First-principles data

The recoil ejection of HfF2 from the surface of fluorinated monoclinic HfO2(-111), with 18.3 F per nm², then modified (O replaced by 2 F: 2.3 per nm²) (kick along the outward normal to the group HfF2 as a whole, which has 5 Hf-F bonds to the surface and whose Hf lies 1.52 Å below the highest atom, 1.31 nm² cell at 0 K) was studied in r²SCAN molecular dynamics (remark: not checked against measurements; may be off, as the trajectory didn't conserve energy well; a weaker kick sends it skimming sideways, and might free it in the end; the threshold for a recoil of one of its atoms alone could be quite different), where its E_th for ejection of Hf as HfF4 equals 9.55 eV.